Computed values

- Zn atom inserted into amorphous La<sub>2</sub>O<sub>3</sub>, charge +2, mean over cells: DD-PBE0 on r2SCAN geometries (remark: not checked against measurements; a learned potential made the glass) barrier for 10 Å migration out of its deepest site 2.18 eV
- additional Ni atom in phosphosilicate glass (PSG) containing one P atom for every eight Si atoms, charge +1, mean over cells: HSE06 on r2SCAN geometries (remark: not checked against measurements; the glass is a bond-switching model) barrier for 10 Å migration out of its deepest site 1.13 eV
- K atom inserted into amorphous TeO<sub>2</sub>, charge +1, mean over cells: HSE06 on r2SCAN geometries (remark: not checked against measurements; a learned potential made the glass; a lower path may be missing) barrier for 10 Å migration out of its deepest site 1.68 eV
- Co atom inserted into amorphous WO<sub>3</sub>, charge +3, mean over cells: PBEsol on r2SCAN geometries (remark: not checked against measurements; a learned potential made the glass; a saddle is unconfirmed; a lower path may be missing) barrier for 10 Å migration out of its deepest site 2.85 eV
- single Rh impurity atom in densified SiO<sub>2</sub> glass, charge 0, mean over cells: PBEsol on r2SCAN geometries (remark: not checked against measurements; the glass is a bond-switching model) barrier for 10 Å migration out of its deepest site 1.18 eV
- extra Mo atom in low-density amorphous SiO<sub>2</sub>, charge +1, mean over cells: DD-PBE0 on r2SCAN geometries (remark: not checked against measurements; the glass is a bond-switching model) barrier for 10 Å migration out of its deepest site 0.62 eV
- an extra Sn atom in amorphous La2O3, charge +2, mean over cells: HSE06 on r2SCAN geometries (remark: not checked against measurements; a learned potential made the glass; a saddle is unconfirmed; a lower path may be missing; the glass settles at the lowest site, which raises the barrier) barrier for 10 Å migration out of its deepest site 5.07 eV
- interstitial Ni solute atom in hydrogenated amorphous silicon carbonitride SiCN:H (21% H), charge 0, mean over cells: DD-PBE0 on r2SCAN geometries (remark: not checked against measurements; the glass is a bond-switching model; the guest binds to a flaw of the glass in some cells) barrier for 10 Å migration out of its deepest site 2.24 eV
- an extra Ir atom in phosphosilicate glass with one P to eight Si, charge 0, mean over cells: DD-PBE0 on r2SCAN geometries (remark: not checked against measurements; the glass is a bond-switching model; a lower path may be missing) barrier for 10 Å migration out of its deepest site 2.92 eV
- an extra W atom in amorphous SiOₓ with x = 1.5, charge +1, mean over cells: HSE06 on r2SCAN geometries (remark: not checked against measurements; the glass is a bond-switching model) barrier for 10 Å migration out of its deepest site 2.77 eV
- Sn atom dissolved interstitially in amorphous SiOCN with 11% H content, charge 0, mean over cells: r²SCAN (remark: not checked against measurements; the glass is a bond-switching model; a lower path may be missing) barrier for 10 Å migration out of its deepest site 2.88 eV
- Ag atom inserted into amorphous Ga<sub>2</sub>O<sub>3</sub>, charge +1, mean over cells: HSE06 on r2SCAN geometries (remark: not checked against measurements; a learned potential made the glass; a lower path may be missing) barrier for 10 Å migration out of its deepest site 2.94 eV
- K atom inserted into amorphous Ta<sub>3</sub>N<sub>5</sub>, charge +1, mean over cells: r2SCAN+rVV10 on r2SCAN geometries (remark: not checked against measurements; a learned potential made the glass; a lower path may be missing; the glass settles at the lowest site, which raises the barrier) barrier for 10 Å migration out of its deepest site 5.78 eV
- an extra Ir atom in organosilicate glass (SiCOH) with one methyl group to each Si, charge 0, mean over cells: r2SCAN+rVV10 on r2SCAN geometries (remark: not checked against measurements; the glass is a bond-switching model; a saddle is unconfirmed) barrier for 10 Å migration out of its deepest site 2.38 eV
- interstitial Hf solute atom in hydrogen-containing amorphous silicon nitride (SiN:H, 20% H), charge 0, mean over cells: PBEsol on r2SCAN geometries (remark: not checked against measurements; the glass is a bond-switching model; a saddle is unconfirmed; a lower path may be missing; an electronic state is unsure; the glass settles at the lowest site, which raises the barrier) barrier for 10 Å migration out of its deepest site 5.91 eV
- extra Rh in BPSG doped at 3 B and 2 P per 14 Si, charge +1, mean over cells: r²SCAN (remark: not checked against measurements; the glass is a bond-switching model) barrier for 10 Å migration out of its deepest site 1.50 eV
- interstitial W solute atom in hydrogenated amorphous silicon carbonitride SiCN:H (39% H), charge 0, mean over cells: PBEsol on r2SCAN geometries (remark: not checked against measurements; the glass is a bond-switching model; an electronic state is unsure; a saddle is unconfirmed; a lower path may be missing; charge or spin leaves the guest in some cells) barrier for 10 Å migration out of its deepest site 6.58 eV